At the PET-OMat-S (machine-learned potential) level, Mg4N2ClI (space group R-3m) shows a formation energy per atom of -0.96 eV atom⁻¹.